Computed values

| formula | symmetry | theory | remark | highest-frequency Γ mode without LO–TO splitting [cm⁻¹] |
|---|---|---|---|---|
| Sr2CuO2F | R-3m | r²SCAN | without LO-TO splitting | 644 |
| LaZnB5O10 (lanthanum zinc pentaborate) | P2_1/c, No. 14 | r²SCAN | without LO-TO splitting | 1462 |